Calculated properties

the gas-phase dissociative electron attachment e⁻ + MgF(NH2) → MgF + NH2⁻ was studied in ωB97M-V//ωB97X-D3(BJ) (remark: not checked against measurements), where its thermochemical threshold at 0 K equals 2.92 eV.

Within r²SCAN+rVV10, the band of the bend of SiH bonded to three Si (2 modes per cell) at the reacting site before the step Si-H* + HfCl4 → Si-HfCl3* + HCl on (2×1)-reconstructed Si(100) surface with each dimer atom capped by a single H (computational cell 1.2 nm² in area) is found to have an intensity-weighted average harmonic wavenumber of 619 cm-1 and a harmonic frequency with H replaced by D of 458 cm-1.

an O vacancy with added NH near the interface of Si4O5N2 on Si(001) (d_int = 0.3 Å (in a-Si4O5N2, from interface #1)) was studied in DFT (r2SCAN) (remark: one site in one model; shallow levels aren't counted), where its q for all EF within the Si band gap equals 0.00 e.

Within transition-state theory with Eckart tunneling on PBE0-D3(BJ)//ωB97X-D3(BJ), the gas-phase activation of H2O by Rh(Me-amd)(CO) to give the oxidative addition product RhH(Me-amd)(OH)(CO) (Me-amd: N,N'-dimethylacetamidinate) (remark: the same calculation in ωB97M-V missed its lab check on rates; may be far slower at low pressure) is found to have a log10 rate constant (cm3 molecule-1 s-1, 100 °C, high-P limit) of -16.2, a log10 rate constant (cm3 molecule-1 s-1, 200 °C, high-P limit) of -15.7, a log10 rate constant (cm3 molecule-1 s-1, 300 °C, high-P limit) of -15.3 and a log10 rate constant (cm3 molecule-1 s-1, 400 °C, high-P limit) of -15.0.

An H atom (neighbours Ga at 1.65 Å (which has 3 O), Zn at 1.95 Å (3 O), Zn at 2.25 Å (3 O); nearest O at 2.75 and 2.83 Å) at an O vacancy holding one H (charge 0; as H on metal; the missing O was bonded to 1 Ga and 3 Zn; nearest metals Ga at 1.8 Å, Zn at 2.1 Å, Zn at 2.2 Å, Zn at 3.0 Å and Ga at 3.3 Å) in amorphous Ga-Zn oxide (Ga:Zn = 1:2) was studied in LAK on r²SCAN geometries (remark: not checked against measurements; a learned potential made the glass; this form is never the stable one in HSE06), where its Fermi contact term of the ¹H hyperfine interaction equals 15.7 MHz, its smallest-magnitude eigenvalue of the ¹H hyperfine matrix equals 12.6 MHz, its ¹H A-tensor principal value (middle by absolute value) equals 12.8 MHz and its ¹H hyperfine interaction along the principal axis of strongest coupling equals 21.8 MHz.

Within r²SCAN ΔSCF on r²SCAN+rVV10 geometries, a C atom (bonded to 2 H, N and C; one of 3 alike) of intact adsorbed Hf(NEtMe)4 on clean (-111)-oriented monoclinic HfO2 surface (0.76 nm⁻² coverage) (remark: its lab check passed, but had no case like this) is found to have a C 1s core-level binding energy (CLBE, from the surface's pre-adsorption vacuum level, aligned to one measured peak) of 290.50 eV.

The Na interstitial in beta-molybdenum disilicide in P6222, hexagonal was studied in r²SCAN with HSE06 band edges (remark: an unsure finite-size correction; the carriers may be the host's own; a lower state may be missing; this method missed its lab check on levels), where its ZPL energy for electron capture by the +1 charge state equals 0.30 eV, its relaxation energy E_rel (electron capture, initial charge +1) equals 0.09 eV and its FWHM at room temperature of the luminescence from electron capture by a centre of charge +1 equals 0.16 eV.

Within DFT (r2SCAN), Al at the Σ5 (310)[001] symmetric tilt grain boundary in fcc Rh (substituting on the most compressed Rh site, one solute atom per 0.91 nm²) (remark: this method missed its lab check) is found to have a segregation energy from substitutional solution in bulk rhodium (negative when the solute is bound) of -0.07 eV.